DFT results

Formula & Space group & Method & Cell length a [Å] & Cell parameter along the c axis [Å] & Density [g/cc] & Nearest-neighbor distance averaged over all atoms [Å] \\
\hline
Cd2Sb2Te5 & P-3m1, trigonal & PBE+D3(BJ) & 4.284 & 16.60 & 6.964 & 2.994 \\